Computed values

r2SCAN meta-GGA gives GaAs (F-43m) with Zr on 3.12% of the Ga sites (6.9×10²⁰ cm⁻³) (periodic array of neutral dopants, at the undoped r2SCAN lattice, no spin-orbit coupling) (remark: not checked against measurements) a Zr character at the bottom of the conduction band of 0.1 % and a CBM spin splitting (minority − majority) of 0.006 eV.